{"formula": "4L WSe2 (AbA-CaC-BcB-CbC)", "case": "sites lettered from the bottom, anions in capitals", "xc": "rev-vdW-DF2", "remark": "not checked against measurements", "a (fixed at the monolayer value) [Å]": 3.299, "interlayer binding energy Eb per interface [meV/Å²]": 22.66, "electrostatic potential offset between vacuum plateaus (top minus bottom) [mV]": 106.7, "P_2D (out of plane, positive upward) [pC/m]": 0.945}
{"formula": "pristine ruthenium (0001) substrate", "case": "surface Ru atom (bonded to 9 Ru, and to Cl of the adsorbate; level with the adsorbate-free surface's top heavy atom; one of 4 alike) beside intact adsorbed MoO2Cl2, coverage 0.99 per nm²", "xc": "r2SCAN ΔSCF on r2SCAN+rVV10 geometries", "remark": "its lab check passed, but had no case like this; partly dissociated, with a bond stretched by over 18%; at best metastable, as a reacted form is lower", "ruthenium 3d5/2 electron binding energy below the Fermi level after calibration against a single experimental peak [eV]": 279.67, "ΔBE(Ru 3d5/2) vs. the substrate peak [eV]": -0.33, "Ru 3d5/2 BE shift from the substrate line (initial-state part only) [eV]": -0.27, "final-state contribution to the Ru 3d5/2 core-level shift relative to the substrate peak [eV]": -0.06}